Task: estimate the DFT-HSE06 result for the B–Sc complex (B_{Al}–Sc_{Al}) in AlN (charge +1, spin 1/2, about Cs symmetry, nucleus: N with 4 Al at 1.87 to 1.90 Å, 2.91 Å from the atom with the most spin, mean of 2 alike).
Answer: principal ¹⁴N hyperfine value (smallest in size) 1.06 MHz, principal ¹⁴N hyperfine value (middle in size) 1.06 MHz, principal ¹⁴N hyperfine value (largest in size) 8.33 MHz and core-polarization part of the isotropic ¹⁴N hyperfine coupling -2.26 MHz